First-principles data

According to rev-vdW-DF2, AlH2(iPr-amd) adsorbed on Al-terminated θ-CuAl2(001) (iPr-amd: N,N'-diisopropylacetamidinate) has a ΔE_ZPE,ads of 0.01 eV, a net atoms-in-molecules (AIM) charge of the adsorbate of -1.86 e, a change in work function due to adsorption of one adsorbate per 1.83 nm² of -0.65 eV and a highest unscaled harmonic adsorbate frequency ω_max of 3026 cm^-1.
According to rev-vdW-DF2, Al(CH3)Cl2 on Al/Ir-terminated IrAl(110) has a ΔE_ZPE,ads of 0.01 eV, a net atoms-in-molecules (AIM) charge of the adsorbate of -0.01 e, a change in work function due to adsorption of one adsorbate per 1.02 nm² of 0.07 eV and a highest unscaled harmonic adsorbate frequency ω_max of 3015 cm^-1.
At the rev-vdW-DF2 level, AlI3/Al3Ti(110) (Al-terminated) (remark: some starts fell apart, so it may be short-lived) shows a ΔE_ZPE,ads of 0 eV, a net atoms-in-molecules (AIM) charge of the adsorbate of -1.18 e, a change in work function due to adsorption of one adsorbate per 1.4 nm² of 0.32 eV and a highest unscaled harmonic adsorbate frequency ω_max of 265 cm^-1.
According to rev-vdW-DF2, atomic F adsorbed on Ni/Si-terminated NiSi(010) (axes b < a < c) has a ΔE_ZPE,ads of 0.05 eV, a net atoms-in-molecules (AIM) charge of the adsorbate of -0.88 e, a change in work function due to adsorption of one adsorbate per 1.16 nm² of 0.16 eV and a highest unscaled harmonic adsorbate frequency ω_max of 603 cm^-1.
According to rev-vdW-DF2, CH3 on the Si-terminated IrSi(011) surface (axes b < a < c) has a ΔE_ZPE,ads of 0.16 eV, a net atoms-in-molecules (AIM) charge of the adsorbate of -0.63 e, a change in work function due to adsorption of one adsorbate per 1.57 nm² of -0.08 eV and a highest unscaled harmonic adsorbate frequency ω_max of 3020 cm^-1.
According to rev-vdW-DF2, NbBr4/NbSi2(10-12) (Si-terminated) has a ΔE_ZPE,ads of 0.02 eV, a net atoms-in-molecules (AIM) charge of the adsorbate of -1.02 e, a change in work function due to adsorption of one adsorbate per 1.53 nm² of 0.15 eV and a highest unscaled harmonic adsorbate frequency ω_max of 201 cm^-1.
At the rev-vdW-DF2 level, the AlCl3/Cu(111) adsorption system shows a ΔE_ZPE,ads of 0 eV, a net atoms-in-molecules (AIM) charge of the adsorbate of -0.07 e, a change in work function due to adsorption of one adsorbate per 0.9 nm² of 0.55 eV and a highest unscaled harmonic adsorbate frequency ω_max of 497 cm^-1.
At the rev-vdW-DF2 level, cyclo-C(CH2CH3)CH2CH2CH2CH adsorbed on the Al/Co-terminated CoAl(110) surface shows a ΔE_ZPE,ads of -0.04 eV, a net atoms-in-molecules (AIM) charge of the adsorbate of -0.60 e, a change in work function due to adsorption of one adsorbate per 0.91 nm² of -1.00 eV and a highest unscaled harmonic adsorbate frequency ω_max of 3010 cm^-1.
At the rev-vdW-DF2 level, AlCl3 adsorbed on Rh(211) (remark: some starts fell apart, so it may be short-lived) shows a ΔE_ZPE,ads of 0.01 eV, a net atoms-in-molecules (AIM) charge of the adsorbate of 0.26 e, a change in work function due to adsorption of one adsorbate per 1.07 nm² of 0.23 eV and a highest unscaled harmonic adsorbate frequency ω_max of 377 cm^-1.
At the rev-vdW-DF2 level, the CH2CHCHCH2/Ir(111) adsorption system shows a ΔE_ZPE,ads of 0.07 eV, a net atoms-in-molecules (AIM) charge of the adsorbate of -0.14 e, a change in work function due to adsorption of one adsorbate per 1.03 nm² of -0.82 eV and a highest unscaled harmonic adsorbate frequency ω_max of 3056 cm^-1.
At the rev-vdW-DF2 level, EtCpH adsorbed on the Co(0001) surface (EtCpH: 1-ethylcyclopentadiene) shows a ΔE_ZPE,ads of -0.04 eV, a net atoms-in-molecules (AIM) charge of the adsorbate of -0.48 e, a change in work function due to adsorption of one adsorbate per 0.85 nm² of -1.22 eV and a highest unscaled harmonic adsorbate frequency ω_max of 3047 cm^-1.
According to rev-vdW-DF2, the SiO/Mo(110) adsorption system has a ΔE_ZPE,ads of 0.04 eV, a net atoms-in-molecules (AIM) charge of the adsorbate of -0.80 e, a change in work function due to adsorption of one adsorbate per 1.12 nm² of 0.03 eV and a highest unscaled harmonic adsorbate frequency ω_max of 612 cm^-1.